Sc5AgAu4 (P4/mmm, No. 123) by r²SCAN -> width of the hyperbolic region 0.00 eV, average interband ε₂ between 800 and 2500 nm 18
Li2La2Ge3 (Cmcm, No. 63) by r²SCAN -> modulus of elasticity in shear 45.9 GPa, Young's modulus 111 GPa, Poisson ratio 0.20, ρ_calc 5.56 g cm⁻³, modulus of hydrostatic compression 62.1 GPa, universal elastic anisotropy index 0.30
YMg4Ir (Pmma, No. 51) by r²SCAN -> ε_1 at 633 nm -9.5, ε_2 at 633 nm 13
Ag2HgSnSe2S2 (Fmm2, No. 42) by r²SCAN+rVV10 -> K_0 52 GPa